Cr2CoGa (P4mm)
functional: DFT (r2SCAN)
largest atomic moment: 2.72 μB
magnetisation: 0.03 T
size of the spin polarisation at Fermi level: 48 %
measured: Cr2CoGa (phase not stated): saturation magnetisation 0.0528 T (possibly incomplete atomic order)

LiAgVO4 (Imma, No. 74)
functional: DFT (r2SCAN)
remark: the magnetic order is undecided
largest atomic moment: 0.46 μB
magnetisation: 0.14 T
lead of parallel spins over the best other order: 1 meV per magnetic atom

Rb2CaMn4P4 (I4/mmm, No. 139)
functional: r2SCAN+rVV10
largest atomic moment: 3.65 μB
magnetisation: 0.00 T
lead of parallel spins over the best other order: -412 meV per magnetic atom

YCoSi (P4/nmm, No. 129)
functional: DFT (r2SCAN)
largest atomic moment: 0.93 μB
magnetisation: 0.00 T
size of the spin polarisation at Fermi level: 0.00 %
lead of parallel spins over the best other order: -17 meV per magnetic atom